Computed values

Task: estimate the r2SCAN on HSE06 geometries result for the Ge_Si–Au_Si pair in c-elemental silicon (charge +1, spin 1, about Cs symmetry, nucleus: Au with 3 Si at 2.43 Å and 1 Ge at 2.57 Å, part of the defect and with the most spin) (remark: the ground state is unsure).
Answer: N↑ − N↓ in the atom's Voronoi cell 0.325 electrons